Calculated properties

Compound & Case & Theory & Remark & Result \\
\hline
gas-phase abstraction Pt(CH3)2(cod) + OH → Pt(cyclo[CH2CH2CHCHCH2CHCHCH])(CH3)2 + H2O & cod: 1,5-cyclooctadiene & ωB97M-V//ωB97X-D3(BJ) & this method missed its lab check on transition metals' reaction enthalpies & molar reaction enthalpy Δ$_{r}$H at T = 298 K -115.9 kJ mol⁻¹; ΔG of reaction at 100 °C and 1 bar -123.7 kJ mol⁻¹; ΔG of reaction at 200 °C and 1 bar -125.8 kJ mol⁻¹; ΔG of reaction at 300 °C and 1 bar -128.0 kJ mol⁻¹; ΔG of reaction at 400 °C and 1 bar -130.2 kJ mol⁻¹ \\
gas-phase reaction Sc(N(CH3)2)3 → Sc(N(CH3)2)2(CH3N) + CH3 & - & r2SCAN+rVV10//PBE0-D3(BJ) & not checked against measurements & enthalpy change for the reaction at 298 K 303.7 kJ mol⁻¹ \\
the gas-phase reaction CHCCHCHCHO → CHCCHCHCO + H & - & ωB97M-V//PBE0-D3(BJ) & - & enthalpy change for the reaction at 298 K 339.5 kJ mol⁻¹ \\
the gas-phase reaction MoCp2H2 + H2 → MoCpH3 + CpH & - & ωB97M(2)//PBE0-D3(BJ) & not checked against measurements; far from the other functionals; a ground state's spin is unsure & ΔH(298 K) of reaction 367.2 kJ mol⁻¹ \\